First-principles data

Calculations on a Bi2Ge2Se5(0001) slab (P-3m1) with r2SCAN+rVV10 yield an E_vac − E_VBM of 5.6 eV. Calculations on Li3MnSbO6 (C2) with r2SCAN+U yield a volumetric mass density of 4.51 g cm⁻³ and an E_compound − E_competing phases of 40 meV/atom. Calculations on RhSn3 (Cmce) with DFT-r2SCAN yield a net magnetization of 0.0 Bohr magnetons per atom. Calculations on the (13-3) surface of InAl2Sb3 (Cc) with r2SCAN+rVV10 yield a surface formation energy of 0.7 J/m². Calculations on the (11-20) surface of Sc2V4O9 (P-3c1) with DFT-r2SCAN yield a surface formation energy of 1.5 J/m². Calculations on the (100) surface of CuGe2P3 (Cc) with DFT-r2SCAN (remark: may be polar) yield a surface formation energy of 1.0 J/m². Calculations on CaV3O8 (C2/m) with r2SCAN+U+rVV10 yield a shear modulus of 41 GPa and a Young's modulus of 103 GPa. Calculations on tetragonal Mo5Si3 (I4/mcm) with DFT-r2SCAN yield a negative of the reaction energy (−ΔEr) with solid S of 1.31 eV per S atom and a first-step mass gain due to S uptake of 39.8 %.